DFT results

## regular-density glassy SiO2 (structure created by bond switching), one CO2 molecule, bottleneck aperture in one simulation box, ringed by 7 Si and 7 O atoms, centered 2.5 Å from the closest atom of the empty glass, 2.49 Å O-to-O closest contact
transition-state theory on r2SCAN+rVV10 results
remark: not checked against measurements; the glass is a bond-switching model; may hold only below about 10^4 Pa; uncertain by an order of magnitude or more; a real film may be far more permeable
log10 of the permeability in mol/(m s Pa) (that cell's, dilute gas, 25 °C): -24.7

## porous organosilicate glass (SiCOH) with two methyl groups to three Si (modelled as Si27C18O45H54), one Cl2 molecule, at one cell's bottleneck, centred 2.44 Å from the nearest atom of the undisturbed glass, closest contact Cl to H 2.81 Å
transition-state theory on r2SCAN+rVV10 results
remark: not checked against measurements; the glass is a bond-switching model; for the intact gas, which may also react with the glass; uncertain by an order of magnitude or more; a real film may be far more permeable
log10 of the permeability in mol/(m s Pa) (that cell's, dilute gas, 200 °C): -12.6
log10 of the permeability in mol/(m s Pa) (that cell's, dilute gas, 400 °C): -13.1